{"compound": "Sr2Au4ZnIn3", "space_group": "P-4m2", "method": "r²SCAN", "formation energy [eV/atom]": -0.58}